Calculated properties

LAK on r2SCAN geometries predicts that an In atom (bonded to 5 O at 2.08 to 2.29 Å) in amorphous InGaZnO4 (cooled at 270 K/ps) (defect-free, quenched sample 8) (remark: such values missed their lab check, which had only other elements; a learned potential made the glass) has a ¹¹⁵In nuclear quadrupole coupling constant (C_Q) of 74 MHz.